First-principles data

We ran r2SCAN, from the optical spectrum on N7 Sc3 Ti4 (R3) and found that its conduction-electron plasma energy is 4.84 eV. When cubic perovskite strontium cobaltite (Pm3̄m) is calculated with r2SCAN, from the optical spectrum, the conduction-electron plasma energy is 4.52 eV. We ran r2SCAN, from the optical spectrum on C2 Cl2 Mo1 Nb2 (R3̄m) and found that its conduction-electron plasma energy is 2.71 eV. When Nd3 Sr1 Te4 (Pm3̄m) is calculated with r2SCAN, from the optical spectrum, the conduction-electron plasma energy is 4.79 eV. We ran r2SCAN, from the optical spectrum on Rh2P (Fm-3m) (wavelength: 248, thickness: 10) and found that its conduction-electron plasma energy is 6.85 eV. We ran r2SCAN, from the optical spectrum on Al4 Li1 Pd2 (R3̄m) and found that its conduction-electron plasma energy is 7.75 eV. When Cd4 Ga1 Hg2 Li1 (I4/mcm) is calculated with r2SCAN, from the optical spectrum, the conduction-electron plasma energy is 5.32 eV. We ran r2SCAN, from the optical spectrum on Ca1 I3 La1 Si1 (P3̄m1) and found that its conduction-electron plasma energy is 2.21 eV.